{"formula": "formation of 2 O* from surface-bound O₂ on the (211) facet of Rh with 1.7 Cp rings per nm² already adsorbed", "case": "cell cross-section 1.78 nm^2", "xc": "r2SCAN+rVV10//rev-vdW-DF2", "remark": "the same calculation in rev-vdW-DF2 missed its lab check on clean surfaces' barriers; the search may have missed a lower arrangement of the layer; the slab's lower magnetic state isn't used", "activation barrier for the back reaction starting from separately adsorbed products [eV]": 2.87}
{"formula": "protolytic elimination of CH₄ from SiClI(CH₃)₂ + HI to form SiClI₂CH₃ in the gas phase", "xc": "PBE0-D3(BJ)//ωB97X-D3(BJ)", "heat of reaction ΔH at 298 K [kJ/mol]": -69.5}
{"formula": "hydroxylated monoclinic HfO2(-111), with 2.3 terminal OH and 2.3 bridging OH per nm²", "case": "band of the Hf-O stretch of OH bonded to Hf (one mode per cell) at the reacting site before the step O-H* + Si2Cl6 → O-Si(SiCl3)Cl2* + HCl (SiCl3 = trichlorosilyl), 1.3 nm² cell", "xc": "DFT-PBEsol", "mean length of the bonds involved in the stretch [Å]": 2.049}
{"formula": "180° ferroelectric domain wall parallel to (010) in the polar orthorhombic (Pca2_1) phase of Zr₀.₉₂₉Ce₀.₀₇₁O₂", "case": "phase flip of the tetragonal pattern, polar layers coincident across the wall, Pbca-like local stacking, a single random decoration of 168 lattice sites", "xc": "r2SCAN on r2SCAN+rVV10 geometries", "remark": "not checked against measurements", "domain-wall energy [mJ/m²]": -13}